DFT results

- Ga3Ti5 (Cmmm): r2SCAN meta-GGA density of states N(E) averaged over approximately E_F ± 0.2 eV 0.849 states/eV per atom, G_VRH 51.39 GPa, modulus of elasticity (Hill average) 135.6 GPa, isotropic Poisson ratio (VRH) 0.320, longitudinal sound speed in the polycrystalline material 5.744 km/s, transverse wave speed c_T in a polycrystalline solid 2.958 km/s
- Sn2PdSr (Cmcm): HSEsol lowest optical-branch frequency at the BZ center (negative for an imaginary mode) 45.65 1/cm
- GaInAu2Pt4 (P4/mmm): DFT (PBEsol) cell volume per atom 15.9 Å^3/atom
- Co2Mn2TiZr (C222_1): r2SCAN meta-GGA (remark: doubtful) density of states N(E) averaged over approximately E_F ± 0.4 eV 0.804 states/eV per atom, degree of spin polarisation around E_F -17.66 %, maximum atom-resolved spin moment 2.559 μB
- Hg3ZnMg2Sr2Si4 (Cm): HSE06 hybrid DFT computed bandgap energy 0.00 eV
- In2Pd2AgNi (P3m1), (11-20) biaxial strain, ε = +2%: DFT (PBEsol) density of states N(E) averaged over approximately E_F ± 0.2 eV 0.457 states/eV per atom, strain energy 8.144 meV/atom, mean biaxial stress (tension positive) 3.837 GPa
- NbMoSe4 (R3m), at 2 GPa: r2SCAN+D3(BJ) density of states N(E) averaged over approximately E_F ± 0.4 eV 0.373 states/eV per atom
- SnGaFe4Os2 (Amm2), (010) biaxial strain, ε = +1.2%: LAK magnetic moment 1.61 Bohr magnetons per atom
- ScW5 (C2/m): r2SCAN meta-GGA bulk modulus B_0 239 GPa
- Ti2Sr2Sb2OF2 (I4/mmm), (001) biaxial strain, ε = +2.25%: DFT (PBEsol) density of states N(E) averaged over approximately E_F ± 0.2 eV 0.414 states/eV per atom, strain energy 9.133 meV/atom, mean biaxial stress (tension positive) 3.307 GPa
- MgAg2F8 (I422): MS2 (remark: doubtful: it includes the strain energy of another functional's geometry) ΔE_f -1.59 eV per atom
- CrVTi (Imma): r2SCAN meta-GGA bulk modulus B_0 172 GPa
- ZrSn3SSe7 (Cm): rVV10 lowest optical-branch frequency at the BZ center (negative for an imaginary mode) 22.94 1/cm
- SnZrHf2S8 (C2/m): rev-vdW-DF2 energy relative to the P2 ordering 0.004 meV/atom
- C2H7N3O2 (P-1), (010) biaxial strain, ε = +2.4%: B3LYP computed bandgap energy 5.56 eV
- ZnCu2Cl4 (I-42m): HSE03 computed bandgap energy 2.86 eV
- Ru2CoPt4Cu (P4/mmm): PET-OMat-S (machine-learned potential) cell volume per atom 14.2 Å^3/atom
- CdV (P2_1/m): DFT (PBEsol) average distance from the Cd site to its 12 nearest neighbors 2.960 Å
- HgCd3S4 (Amm2), (010) biaxial strain, ε = -0.75%: DD-PBE0 computed bandgap energy 1.64 eV
- InPt3Mg4 (P4/mmm): PET-OMat-S (machine-learned potential) lowest optical-branch frequency at the BZ center (negative for an imaginary mode) 56.21 1/cm
- C13H16Ru (P212121), at 8 GPa: HLE17 (remark: doubtful) orientationally averaged effective hole mass (harmonic average) 5.685 m0
- Ag6AuCuSc4 (I4mm): r2SCAN+rVV10+SOC density of states N(E) averaged over approximately E_F ± 0.4 eV 0.346 states/eV per atom
- GaHgN3O6 (R3): HSE06 hybrid DFT computed bandgap energy 2.64 eV
- TaHfGe (P4/nmm): OFR2 density of states N(E) averaged over approximately E_F ± 0.2 eV 0.346 states/eV per atom